First-principles data

When YUO4 [P4/mmm, no. 123] (ε_biax = +0.8% in the (001) plane) is calculated with r2SCAN meta-GGA, the volume is 12.8 Å³/atom. When Hg8S6TeSe [Pm] is calculated with r2SCAN meta-GGA, the volume is 27.7 Å³/atom. We ran EAM (force field) on Ti3Co5Al4 [Pmm2] (+3% biaxial strain in the (010) plane) (remark: doubtful: it relaxed to a cell whose proportions differ from the given one's by over 8%) and found that its volume is 15.0 Å³/atom. We ran DFT (PBEsol) on Ba2IrCuGa4 [Amm2] and found that its volume is 22.5 Å³/atom. When Cu4Ag2Al9 [C2/m, no. 12] is calculated with r2SCAN meta-GGA, the volume is 14.7 Å³/atom. We ran MACE-MPA-0 (machine-learned potential) on Ru3AgCu2 [P3m1, no. 156] and found that its volume is 13.9 Å³/atom. When Ca7Bi3O2 [I4/mmm] is calculated with DFT (PBEsol), the volume is 24.6 Å³/atom. We ran DFT-LDA on Cs2AgBiBr6 [Fm-3m] (-1.2% biaxial strain in the (001) plane) and found that its volume is 33.0 Å³/atom. When MnFeGe [Pmmn] (at 2 GPa) is calculated with MACE-MPA-0 (machine-learned potential), the volume is 13.2 Å³/atom. When NaAg2AlCl6 [Fm-3m] is calculated with MS-B86bl, the volume is 25.1 Å³/atom. We ran EAM (force field) on CuTa4W5 [P4/mmm, no. 123] and found that its volume is 16.3 Å³/atom. When Fe8Co [I4/mmm] is calculated with r2SCAN meta-GGA, the volume is 11.6 Å³/atom. We ran HSE06 hybrid DFT on Hf3ZrO2Te2 [P3m1, no. 156] and found that its volume is 17.5 Å³/atom. We ran r2SCAN meta-GGA on Rh6CoNiAl8 [I4/mmm] (+1.5% biaxial strain in the (001) plane) and found that its volume is 13.0 Å³/atom. When In2SnS [Cm, no. 8] is calculated with SevenNet-0 (machine-learned potential), the volume is 33.1 Å³/atom. We ran DFT (PBEsol) on Rh8Ge [I4/mmm, no. 139] and found that its volume is 13.6 Å³/atom.